{"formula": "NdCrS3", "sg": "Pnma", "xc": "r2SCAN meta-GGA", "crystal density [g cm⁻³]": 5.06, "formation energy with respect to competing phases [meV atom⁻¹]": -13}
{"formula": "K2CuFe2(SH)S3", "sg": "Aem2, no. 39", "xc": "r2SCAN meta-GGA", "V/N [Å³/atom]": 19.7}